DFT results

Calculations on the (100) face of Fe4Co4Ni5 in No. 87 (film 4.5 angstroms in thickness) with PBEsol+DMFT yield a largest lasting moment of a d shell in the paramagnet of 2.826 μB and a largest instantaneous moment of a d shell of 2.931 μB.
Calculations on nickel replacing platinum (site 3 of 3) in Pt5Au in No. 123 (with 5% nickel) with PBEsol+DMFT yield a largest lasting moment of a d shell in the paramagnet of 0.602 μB and a largest instantaneous moment of a d shell of 1.033 μB.
Calculations on Mn6Co5Ge in No. 65 with PBEsol+DMFT yield a largest lasting moment of a d shell in the paramagnet of 3.113 μB and a largest instantaneous moment of a d shell of 3.370 μB.
With PBEsol+DMFT, we obtain for a neutral Ru vacancy in LiSc2RuO6 in P21/c (40-atom cell) (remark: not the ground state) a largest lasting moment of a d shell in the paramagnet of 1.634 μB and a largest instantaneous moment of a d shell of 2.181 μB.
Calculations on cadmium replacing aluminum (next to 9 Al and 3 Mn) in Mn5Al8 in No. 160 (1 of 16 replaced) with PBEsol+DMFT yield a largest lasting moment of a d shell in the paramagnet of 1.843 μB and a largest instantaneous moment of a d shell of 2.571 μB.
With PBEsol+DMFT, we obtain for lead replacing indium (site 1 of 2) in ZnIn2MnO6 in No. 146 (1 of 8 replaced) a largest lasting moment of a d shell in the paramagnet of 2.974 μB and a largest instantaneous moment of a d shell of 3.171 μB.
With PBEsol+DMFT, we obtain for Sc3Co2Pd in P4/mmm a largest lasting moment of a d shell in the paramagnet of 0.342 μB, a largest instantaneous moment of a d shell of 1.431 μB and a mass enhancement of the quasiparticles of 1.504.
Calculations on manganese replacing molybdenum in Mo3Al2C in No. 213 (1 of 12 replaced) with PBEsol+DMFT yield a largest lasting moment of a d shell in the paramagnet of 2.294 μB and a largest instantaneous moment of a d shell of 2.796 μB.
With PBEsol+DMFT, we obtain for Nb48Te15Br in No. 200 a largest lasting moment of a d shell in the paramagnet of 0.072 μB and a largest instantaneous moment of a d shell of 1.740 μB.
With PBEsol+DMFT, we obtain for cadmium replacing gold (next to 7 Al) in CoAu3Al6 in No. 156 (1 of 12 replaced) a largest lasting moment of a d shell in the paramagnet of 0.078 μB and a largest instantaneous moment of a d shell of 1.318 μB.
Calculations on hexagonal close-packed Ru with PBEsol+DMFT yield a largest lasting moment of a d shell in the paramagnet of 0.106 μB and a largest instantaneous moment of a d shell of 1.584 μB.
Calculations on hafnium replacing titanium (site 1 of 2) in NbWTi2O8 in No. 47 (1 of 6 replaced) with PBEsol+DMFT yield a largest lasting moment of a d shell in the paramagnet of 0.078 μB and a largest instantaneous moment of a d shell of 1.383 μB.
With PBEsol+DMFT, we obtain for TiIr2In in No. 123 a largest lasting moment of a d shell in the paramagnet of 0.049 μB, a largest instantaneous moment of a d shell of 1.507 μB and a mass enhancement of the quasiparticles of 1.047.
Calculations on Zr5NbFe3Zn3 in No. 35 with PBEsol+DMFT yield a largest lasting moment of a d shell in the paramagnet of 0.938 μB, a largest instantaneous moment of a d shell of 1.917 μB and a mass enhancement of the quasiparticles of 1.875.
Calculations on a (100)-oriented film of WRh2Cu (film thickness ca. 8 Å, Miller indices {110} referred to the underlying tetragonal lattice) with PBEsol+DMFT yield a largest lasting moment of a d shell in the paramagnet of 0.082 μB, a largest instantaneous moment of a d shell of 1.243 μB and a mass enhancement of the quasiparticles of 1.061.
Calculations on a (100)-oriented film of Pt4Ni4Ga (ca. 8 Å thick, in the ordered crystal's own setting, outermost Ni sites occupied by Au) with PBEsol+DMFT yield a largest lasting moment of a d shell in the paramagnet of 0.312 μB, a largest instantaneous moment of a d shell of 1.038 μB and a mass enhancement of the quasiparticles of 1.491.
Calculations on Hf2CoNiSi2 in No. 160 with PBEsol+DMFT yield a largest lasting moment of a d shell in the paramagnet of 0.312 μB and a largest instantaneous moment of a d shell of 1.389 μB.
Calculations on In substituting for Mn in MnCo2Ge in Fm-3m (1 in 8) with PBEsol+DMFT yield a largest lasting moment of a d shell in the paramagnet of 3.393 μB and a largest instantaneous moment of a d shell of 3.575 μB.
Calculations on FePdP in No. 129 with PBEsol+DMFT yield a largest lasting moment of a d shell in the paramagnet of 0.463 μB and a largest instantaneous moment of a d shell of 1.703 μB.
Calculations on germanium replacing gallium in Mn2RhGa in No. 216 (1 of 8 replaced) with PBEsol+DMFT (remark: not the ground state) yield a largest lasting moment of a d shell in the paramagnet of 3.205 μB and a largest instantaneous moment of a d shell of 3.447 μB.
With PBEsol+DMFT, we obtain for Hf5TiCuTe2 in No. 38 a largest lasting moment of a d shell in the paramagnet of 0.176 μB, a largest instantaneous moment of a d shell of 1.668 μB and a mass enhancement of the quasiparticles of 1.069.
Calculations on phosphorus replacing carbon (next to 3 Mo and 3 Ti) in TiMo3C2N2 in No. 156 (1 of 8 replaced) with PBEsol+DMFT yield a largest lasting moment of a d shell in the paramagnet of 0.213 μB and a largest instantaneous moment of a d shell of 1.739 μB.
Calculations on a neutral sulfur antisite on the selenium site (site 3 of 3) in W3VS5Se3 in No. 156 (36-atom simulation cell) with PBEsol+DMFT yield a largest lasting moment of a d shell in the paramagnet of 0.508 μB and a largest instantaneous moment of a d shell of 1.840 μB.
Calculations on the (110) face of MoMn2Ga in No. 123 (film 6.3 angstroms in thickness) with PBEsol+DMFT yield a largest lasting moment of a d shell in the paramagnet of 3.312 μB and a largest instantaneous moment of a d shell of 3.540 μB.